Computed values

crystal, system, method, remark, result
half-monolayer (2×1) phase of O in triply coordinated sites on Mo(110), "C atom (in C8H21N2Si; bonded to N and 3 C; one of 2 alike) of reacted SiH2(NHtBu)2 (split into C8H21N2Si (on O) and H (on Mo)), coverage 0.55 per nm²", r2SCAN ΔSCF on r2SCAN+rVV10 geometries, not checked against measurements; other products may be lower, "core-level C 1s binding-energy shift (relative to C bonded to N and 3 C in gaseous SiH2(NHtBu)2, after adding the adsorbate-free surface's work function) 0.02 eV; initial-state part of the C 1s shift (relative to C bonded to N and 3 C in gaseous SiH2(NHtBu)2, after adding the adsorbate-free surface's work function) 1.27 eV; final-state (screening) part of the C 1s shift (relative to C bonded to N and 3 C in gaseous SiH2(NHtBu)2, after adding the adsorbate-free surface's work function) -1.25 eV"
(101) surface of α-cristobalite SiO2 with a single-silanol density of 4.9 nm⁻², "C atom (in C3H8O2V; bonded to H, O and 2 C) of the adsorbed product of the step O-VO(OiPr)2* → O-VHO(OiPr)* + Me2C=O (earlier: VO(OiPr)3 binds at O-H and loses OiPr as iPrOH), coverage 0.61 per nm²", HSE06 ΔSCF on r2SCAN+rVV10 geometries, not checked against measurements; the product may have lower forms, "core-level C 1s binding-energy shift (relative to C bonded to H, O and 2 C in gaseous VO(OiPr)3) 0.22 eV"
amorphous HfO2 with 6.7 F atoms/nm², "C atom (bonded to 3 H and N; one of 4 alike) of intact adsorbed SiMe2(NMe2)2, coverage 0.84 per nm²", PBEsol ΔSCF on r2SCAN+rVV10 geometries, "not checked against measurements; one small patch, and a learned potential made the glass; the surface is metastable, as it has a lower form", core-level C 1s binding-energy shift (relative to C bonded to 3 H and N in gaseous SiMe2(NMe2)2) 0.64 eV
hydroxyl-covered monoclinic ZrO2(001) with a bridging OH density of 7.5 × 10¹⁴ cm⁻², "C atom (in C9H17N2Zr; bonded to 3 H and N; C-N 1.45 Å; one of 2 alike) of the adsorbed product of the step O-H* + ZrCp(NMe2)3 → O-Zr(C5H5)(NMe2)2* + HNMe2, coverage 0.93 per nm²", r2SCAN ΔSCF on r2SCAN+rVV10 geometries, not checked against measurements; the product may have lower forms, core-level C 1s binding-energy shift (relative to C bonded to 3 H and N in gaseous ZrCp(NMe2)3) -1.03 eV; initial-state part of the C 1s shift (relative to C bonded to 3 H and N in gaseous ZrCp(NMe2)3) 0.22 eV; final-state (screening) part of the C 1s shift (relative to C bonded to 3 H and N in gaseous ZrCp(NMe2)3) -1.25 eV
SiO2 on 4H-SiC(0001) and (000-1), C atom (bonded to 4 Si at 1.91 to 1.94 Å; 3.1 Å from the defect's centre; 0.5 Å into the 4H-SiC from the interface at the C face (000-1) of 4H-SiC) at a C dangling bond (backed by three Si) with N in place of the C (charge 0; 0.9 Å into the 4H-SiC from the interface at the C face (000-1) of 4H-SiC) in a stack, r2SCAN ΔSCF on HSE06 geometries, atoms' shifts narrowly missed their lab check; one small model of the interface, core-level C 1s binding-energy shift (relative to the mean line inside the 4H-SiC without the defect) 0.67 eV
clean CoSi2(111) surface with Si–Co–Si trilayer termination, "C atom (bonded to H and 2 C, and to Co of the surface; one of 2 alike) of intact adsorbed CpH, coverage 0.91 per nm²", r2SCAN ΔSCF on r2SCAN+rVV10 geometries, not checked against measurements, "core-level C 1s binding-energy shift (relative to C bonded to H and 2 C in gaseous CpH, C-C 1.35 to 1.46 Å, after adding the adsorbate-free surface's work function) -1.04 eV; initial-state part of the C 1s shift (relative to C bonded to H and 2 C in gaseous CpH, C-C 1.35 to 1.46 Å, after adding the adsorbate-free surface's work function) 2.16 eV; final-state (screening) part of the C 1s shift (relative to C bonded to H and 2 C in gaseous CpH, C-C 1.35 to 1.46 Å, after adding the adsorbate-free surface's work function) -3.20 eV"
(10-10)-oriented β-Si3N4 with surface concentrations of 4.5 × 10¹⁴ NH2/cm² and 4.5 × 10¹⁴ NH/cm², "C atom (bonded to 3 H and Ga; C-Ga 1.99 Å) of intact adsorbed GaMe3, coverage 0.76 per nm²", r2SCAN ΔSCF on r2SCAN+rVV10 geometries, not checked against measurements, core-level C 1s binding-energy shift (relative to C bonded to 3 H and Ga in gaseous GaMe3) -2.02 eV; initial-state part of the C 1s shift (relative to C bonded to 3 H and Ga in gaseous GaMe3) -1.16 eV; final-state (screening) part of the C 1s shift (relative to C bonded to 3 H and Ga in gaseous GaMe3) -0.86 eV
clean 4H-SiC(11-20) surface, "C atom (bonded to 3 H and N; the lower in binding energy of 2 such) of intact adsorbed SiMe3(NMe2), coverage 0.93 per nm²", r2SCAN ΔSCF on r2SCAN+rVV10 geometries, "not checked against measurements; at best metastable, as a reacted form is lower", core-level C 1s binding-energy shift (relative to C bonded to 3 H and N in gaseous SiMe3(NMe2)) -0.30 eV; initial-state part of the C 1s shift (relative to C bonded to 3 H and N in gaseous SiMe3(NMe2)) 1.46 eV; final-state (screening) part of the C 1s shift (relative to C bonded to 3 H and N in gaseous SiMe3(NMe2)) -1.76 eV
"hydroxylated α-Al2O3(0001), with 15.3 bridging OH per nm²", "C atom (in a molecule with no bond to the surface; bonded to 3 H and N; one of 2 alike) of intact adsorbed 1,3-dimethylimidazol-2-ylidene, coverage 0.73 per nm²", r2SCAN ΔSCF on r2SCAN+rVV10 geometries, not checked against measurements, core-level C 1s binding-energy shift (relative to C bonded to 3 H and N in gaseous IMe) -0.79 eV; initial-state part of the C 1s shift (relative to C bonded to 3 H and N in gaseous IMe) 0.05 eV; final-state (screening) part of the C 1s shift (relative to C bonded to 3 H and N in gaseous IMe) -0.84 eV
bare (111)-oriented rhodium surface, "C atom (in C8H24N4Ta; bonded to 3 H and N; one of 8 alike) of reacted Ta(NMe2)5 (split into C8H24N4Ta (on Rh) and C2H6N (on Rh)), coverage 1.01 per nm²", r2SCAN ΔSCF on r2SCAN+rVV10 geometries, "not checked against measurements; other products may be lower; the hole is probably overscreened in this small cell; a charge-transfer final state, so the main line may lie higher", "core-level C 1s binding-energy shift (relative to C bonded to 3 H and N in gaseous Ta(NMe2)5, after adding the adsorbate-free surface's work function) 0.58 eV"
bare (110)-oriented tungsten surface, "C atom (in C6H18HfN3; bonded to 3 H and N; one of 6 alike) of the adsorbed product of the step Hf(NMe2)4 → Hf(NMe2)3* + NMe2*, coverage 0.88 per nm²", PBEsol ΔSCF on r2SCAN+rVV10 geometries, not checked against measurements; the product may have lower forms, "core-level C 1s binding-energy shift (relative to C bonded to 3 H and N in gaseous Hf(NMe2)4, a mean over 8 such atoms, after adding the adsorbate-free surface's work function) -0.56 eV"
bare Cu(111), "C atom (in a molecule with no bond to the surface; bonded to H and 2 C; one of 2 alike) of intact adsorbed pyrrole, coverage 1.14 per nm²", r2SCAN ΔSCF on r2SCAN+rVV10 geometries, "not checked against measurements; a charge-transfer final state, so the main line may lie higher", "core-level C 1s binding-energy shift (relative to C bonded to H and 2 C in gaseous pyrrole, after adding the adsorbate-free surface's work function) -0.43 eV; final-state (screening) part of the C 1s shift (relative to C bonded to H and 2 C in gaseous pyrrole, after adding the adsorbate-free surface's work function) -2.56 eV"
"OH/H-terminated Ge(100)-(2×1) (one of each per dimer, all OH on the same side of the dimer row)", "C atom (in C5H2F6O2; bonded to H and 2 C) of reacted hexafluoroacetylacetone (enol) (turned into C5H3F6O3 (with OH from the slab, on Ge)), coverage 0.78 per nm²", PBEsol ΔSCF on r2SCAN+rVV10 geometries, not checked against measurements; other products may be lower, core-level C 1s binding-energy shift (relative to C bonded to H and 2 C in gaseous Hhfac) -2.32 eV
"GaN(0001), with OH on three in four of the top Ga atoms and H2O on the rest", "C atom (in C6H8N, which has no bond to the surface; bonded to 2 C and N) of reacted aniline (turned into C6H8N (with H from the slab, with no bond to the surface)), coverage 0.95 per nm²", HSE06 ΔSCF on r2SCAN+rVV10 geometries, "not checked against measurements; the slab has an unscreened polarization field; the surface is metastable, as it has a lower form; other products may be lower", core-level C 1s binding-energy shift (relative to C bonded to N and 2 C in gaseous aniline) -0.02 eV
"AlN(10-10), with one NH2 on each top Al and one H on each top N", "C atom (bonded to 3 H and Ga; C-Ga 2.00 Å; one of 2 alike) of intact adsorbed GaMe3, coverage 1.08 per nm²", PBEsol ΔSCF on r2SCAN+rVV10 geometries, not checked against measurements, core-level C 1s binding-energy shift (relative to C bonded to 3 H and Ga in gaseous GaMe3) -2.16 eV
bare (0001)-oriented ruthenium surface, "C atom (in CH3; bonded to 3 H, and to 3 Ru of the surface) of reacted AlMe2(OiPr) (split into C4H10AlO (on Ru) and CH3 (on Ru)), coverage 0.99 per nm²", PBEsol ΔSCF on r2SCAN+rVV10 geometries, not checked against measurements; other products may be lower, "core-level C 1s binding-energy shift (relative to C bonded to 3 H and Al in gaseous AlMe2(OiPr), after adding the adsorbate-free surface's work function) -0.23 eV"